First-principles data

zinc-blende GaN (F-43m, no. 216) by PBEsol => calculated smallest direct gap 1.717 eV [measured: band gap = 3.23 eV (cubic, 300 K)]
AgYO2 (P63/mmc) by DD-r²SCANH => calculated smallest direct gap 3.893 eV
GaAlS2Se (Cm), +0.5% biaxial strain in the (100) plane by GW (G₀W₀@HSE06) => calculated smallest direct gap 3.750 eV
Pb4 S4 Se1 Zn1 (R3m, no. 160) by HSE06 => calculated smallest direct gap 1.908 eV